A Ga atom (bonded to 4 O; 3.41 Å from the defect) at an O vacancy holding one H (charge -1; as H on metal; the missing O was bonded to 3 Ga; nearest metals Ga at 1.6 Å, Ga at 2.1 Å, Ga at 2.2 Å, Zn at 3.2 Å and Ga at 3.6 Å) in amorphous Ga-Zn oxide (Ga:Zn = 5:1) was studied in DFT-r2SCAN (remark: not checked against measurements; a learned potential made the glass; metals trap two of the electrons; without the cell's charged background, about 0.2 eV higher per unit of positive charge; with the core hole its sign may differ), where its ΔE_B(Ga 1s, initial state) with respect to the pristine-film Ga average equals 0.00 eV and its initial-state contribution to the Ga 1s binding energy shift, referenced to the same atom with no defect present equals -0.02 eV.